a Si dangling bond (backed by three C) with added S near the interface of nitrided SiO2 on the polar faces of 4H-SiC, 0.7 Å into the 4H-SiC from interface 1, the Si face, (0001), of 4H-SiC against nitrided SiO2 / TASK (remark: one site in one model; one charge is only metastable; a lower structure may be missing; the passivant also bonds to other atoms; its depth differs with its charge; the same calculation in HSE06 missed its lab check) / transition level above valence band of 4H-SiC (+1/0): -0.14 eV